Calculated properties

| crystal | symmetry | case | theory | remark | result |
|---|---|---|---|---|---|
| Ta4Mo3 | R-3m | (0001) surface, 6.5 Å film | EAM (force field) | - | surface energy σ 2.9 J m⁻² |
| D03 Fe3Si | - | In substituting for Si, 25% In doping | HSE06 hybrid DFT | - | near-Fermi-level density of states (DOS, window half-width ≈ 0.4 eV) 0.407 states/eV per atom; near-EF spin polarization -48.40 %; net spin magnetisation per cell 34.33 μB; maximum local spin moment 3.042 μB |
| rhombohedral NaN3 | - | O substituting for N (4-fold site), substituted fraction x = 1/39 | HSE06 hybrid DFT | doubtful: the cell's symmetry or starting geometry may have kept it from a lower structure | calculated largest eigenvalue gap in the neighborhood of the Fermi level 3.447 eV; calculated energy gap between occupied and unoccupied states 1.722 eV |
| Ti4CO5 | P-1 | neutral O vacancy (site 3 of 3), 30-atom cell, from the pure elements | DFT (PBEsol) | - | defect formation enthalpy ΔHf 5.2 eV |
| CsCl-type InPd | - | Ca substituting for In, substituted fraction x = 1/16 | AM05 | - | near-Fermi-level density of states (DOS, window half-width ≈ 0.4 eV) 0.365 states/eV per atom |
| K4IrO4 | C2/m | - | GAM | - | maximum local spin moment 1.616 μB |
| AlPt2Co3 | P4/mmm, tetragonal | - | MS0 | - | near-Fermi-level density of states (DOS, window half-width ≈ 0.2 eV) 0.432 states/eV per atom; near-EF spin polarization -9.35 %; maximum local spin moment 2.137 μB |
| MnF2 | Pbcn, orthorhombic | neutral F vacancy, 24-atom cell, F-rich growth conditions | r2SCAN+rVV10 | doubtful: it includes the strain energy of another functional's geometry | defect formation enthalpy ΔHf 6.0 eV |